Simulation summary

Crystal & System & Method & Remark & ΔE vs. O(ads) [eV] \\
\hline
W(110) with subsurface interstitial O & O coverage 10.5 atoms/nm² (6 per cell), most weakly bound atom at its most stable site 2.15–4.3 Å below the surface, the rest staying adsorbed & RPBE on rescaled rev-vdW-DF2 geometries & the same calculation in rev-vdW-DF2 missed its lab check on pure metals & 4.65 \\
atomic oxygen incorporated interstitially just below the Al-terminated (100) facet of NiAl & O coverage 4.5 atoms/nm² (3 per cell), most weakly bound atom at its most stable site 2.15–4.3 Å below the surface, the rest staying adsorbed & rev-vdW-DF2 & this method missed its lab check on pure metals; the layer reconstructs the surface, and other reconstructions may be lower; metastable, as a structure with a displaced host atom lies lower & 2.99 \\